Computed values

| Crystal | System | Theory | Remark | Result |
|---|---|---|---|---|
| reaction Ru(cyclo[CCHCHCHCHCH])(chd)* → Ru(chd)* + cyclo[CCHCHCHCHCH]* on Al/Ru-terminated RuAl(110) | chd: 1,3-cyclohexadiene | r2SCAN+rVV10//rev-vdW-DF2 | the same calculation in rev-vdW-DF2 missed its lab check; an adsorbate's ring lies on the surface, and has nearly left its metal; the slab's lower magnetic state isn't used | transition-state energy relative to the adsorbed reactant 1.37 eV |
| N2H4(ad) → 2 NH2(ad) on Ru(0001) (C2H5 precoverage: 5.9 nm⁻²) | periodic surface cell of 1.02 square nanometres | optB88-vdW//rev-vdW-DF2 | the same calculation in rev-vdW-DF2 missed its lab check on clean surfaces' barriers | transition-state energy relative to the adsorbed reactant 0.25 eV; activation barrier for the back reaction starting from separately adsorbed products 1.91 eV; coverage-induced shift of the transition-state energy from its clean-surface value, both relative to the gas phase 1.15 eV |
| CHCHCCHC* → CHCCHC* + CH* on Ir(100) | - | optB88-vdW//rev-vdW-DF2 | the same calculation in rev-vdW-DF2 missed its lab check | transition-state energy relative to the adsorbed reactant 1.30 eV |
| surface reaction BH2F_ads → BH2_ads + F_ads on single-crystal Rh(100) | - | optB88-vdW//rev-vdW-DF2 | the same calculation in rev-vdW-DF2 missed its lab check; the path may rise further; only an estimate, as no saddle converged; further bonds break past the saddle; the top lies below the separated reactants or products | transition-state energy relative to the adsorbed reactant -0.02 eV; ETS relative to the gas-phase reactant -0.16 eV |
| reaction Mo((CH3)3CN)2Cl2* → Mo((CH3)3CN)Cl2* + (CH3)3CN* on Mo(110) precovered with 6.8 Cl per nm² | periodic surface cell of 1.75 square nanometres | optB88-vdW//rev-vdW-DF2 | the same calculation in rev-vdW-DF2 missed its lab check on clean surfaces' barriers; a ligand has nearly left the adsorbed molecule | transition-state energy relative to the adsorbed reactant 0.74 eV |
| the reaction Al(N(CH3)2)(CH3)* → Al(CH3)* + N(CH3)2* on Al-terminated D023-ZrAl3(110) | - | r2SCAN+rVV10//rev-vdW-DF2 | the same calculation in rev-vdW-DF2 missed its lab check | transition-state energy relative to the adsorbed reactant 0.78 eV |